{"compound": "monoclinic SnAl8Sr9Si18", "space_group": "C2/m, No. 12", "system": "close pair", "method": "SOGGA11", "remark": "doubtful: it includes the strain energy of another functional's geometry", "interaction energy of the pair (negative for attraction) [eV]": 0.031}
{"compound": "cubic WAl7Co8", "space_group": "Fd-3m, No. 227", "system": "far pair", "method": "r2SCAN+rVV10", "remark": "doubtful: it includes the strain energy of another functional's geometry", "interaction energy of the pair (negative for attraction) [eV]": -0.182}
{"compound": "monoclinic Zr2Hf8C7N", "space_group": "Pm, No. 6", "system": "middle pair", "method": "DFT-HSE06", "remark": "doubtful: it includes the strain energy of another functional's geometry", "interaction energy of the pair (negative for attraction) [eV]": 0.052}
{"compound": "monoclinic GaSn6Ge8C3", "space_group": "Cm, No. 8", "system": "close pair", "method": "PET-OMAD-S (machine-learned potential)", "interaction energy of the pair (negative for attraction) [eV]": 0.170}
{"compound": "TaTi7N4", "space_group": "C2/m", "system": "far pair", "method": "r2SCAN+SOC", "remark": "doubtful: it includes the strain energy of another functional's geometry", "interaction energy of the pair (negative for attraction) [eV]": 0.062}
{"compound": "monoclinic Hg6Cd9Te2Se13", "space_group": "Cm, No. 8", "system": "close pair", "method": "AM05", "remark": "doubtful: it includes the strain energy of another functional's geometry", "interaction energy of the pair (negative for attraction) [eV]": -0.055}
{"compound": "rhombohedral W8ZnN9", "space_group": "R3m, No. 160", "system": "far pair", "method": "CHGNet 0.3.0 (machine-learned potential)", "remark": "doubtful: the cell, or its vacuum, may be too small for this result", "interaction energy of the pair (negative for attraction) [eV]": 0.190}
{"compound": "monoclinic ordered Ag2CdSnTe3.5Se0.5", "space_group": "Cm, No. 8", "system": "far pair", "method": "DFT (LDA)", "remark": "doubtful: it includes the strain energy of another functional's geometry", "interaction energy of the pair (negative for attraction) [eV]": -0.005}